{"formula": "Ta3CrTi2C6", "sg": "C2/m", "case": "Cr_Ta (q = 0) (site 1 of 2), simulation box of 24 atoms", "xc": "PBEsol", "density of states within about 0.4 eV of the Fermi level [states/eV per atom]": 0.397, "spin polarisation near the Fermi level [%]": 19.09, "net spin moment of the cell [μB]": 4.957, "largest spin moment on one atom [μB]": 1.644}
{"formula": "cubic perovskite BaMoO3", "sg": "Pm-3m", "case": "K substituting for Ba, 12.5% K", "xc": "MVS", "remark": "doubtful", "density of states within about 0.4 eV of the Fermi level [states/eV per atom]": 0.363}